DFT results

With strained cells' stresses (r2SCAN+rVV10), we obtain for CsInSb4 (No. 62) (temperature: 600, bands: hse06, carriers: electrons, doping: 19) a longitudinal (P-wave) modulus fed into AMSET of 43 GPa.
Calculations on NaCu3O2 (No. 72) (temperature: 900, bands: hse06, carriers: electrons, doping: 19) with strained cells' stresses (r2SCAN+U) yield a longitudinal (P-wave) modulus fed into AMSET of 113 GPa.
With strained cells' stresses (r2SCAN), we obtain for α-SnWO4 a longitudinal (P-wave) modulus fed into AMSET of 140 GPa.
Calculations on Cd2Ge2As3P (No. 5) with strained cells' stresses (r2SCAN+rVV10) yield a longitudinal (P-wave) modulus fed into AMSET of 111 GPa.